compound & space group & method & magnetic moment per atom [μB per atom] \\
\hline
V3Ir2Pt & P4/mmm & r2SCAN & 0.00 \\
Al1 Br6 Sc1 & R3 & r2SCAN+rVV10 & 0.00 \\
N7 Ti8 & Fm$\bar{3}$m & r2SCAN & 0.00 \\
N8 Nb1 Zr6 & Cmmm & r2SCAN & 0.00 \\
Mn1 Pd7 & Fm$\bar{3}$m & r2SCAN & 0.81 \\
P8 Pd5 S2 & P2$_{1}$/c & r2SCAN+rVV10 & 0.00 \\
Mg4 Pd1 Rh1 & P4/nbm & r2SCAN & 0.00 \\
HgAl2S4 & Fd-3m & HSE06 & 0.00 \\
Al1 Lu2 O6 Sc1 & P2$_{1}$/c & r2SCAN & 0.00 \\
Ag1 N4 O2 Pa3 & R$\bar{3}$m & r2SCAN & 0.00 \\
LaCrO3 & R-3c & r2SCAN+U & 0.00 \\
Rb2Se2O7 & C2/c & r2SCAN & 0.00 \\
B12 Sc3 V2 Y1 & P6/mmm & r2SCAN & 0.00 \\
Mo1 Nb3 O12 Pb1 Rb1 & Cm & r2SCAN & 0.00 \\
Ba1 La2 O4 & Fd$\bar{3}$m & HSE06 & 0.00 \\
ScC6As & P63mc & r2SCAN & 0.00 \\